When Pb2TaScGe2 (space group No. 5) (biaxial ε∥ = +4.5%, (100) plane) is calculated with DFT (LDA), the D(E) averaged from about 0.2 eV below to about 0.2 eV above EF is 0.491 states/eV per atom. We ran DFT-PBEsol on NbZrO4 (space group P-4m2) and found that its D(E) averaged from about 0.2 eV below to about 0.2 eV above EF is 0.641 states/eV per atom. When C54 TiSi2 (space group Fddd) (+1% biaxial strain in the (001) plane) is calculated with DFT (LDA), the D(E) averaged from about 0.2 eV below to about 0.2 eV above EF is 0.359 states/eV per atom, the energy relative to the unstrained structure is 2.781 meV per atom and the average in-plane stress (tensile positive) is 3.309 GPa. When Mo2CSi (space group No. 166) is calculated with DFT-PBEsol, the D(E) averaged from about 0.2 eV below to about 0.2 eV above EF is 0.728 states/eV per atom and the average Fermi velocity is 4.113 10⁵ m/s.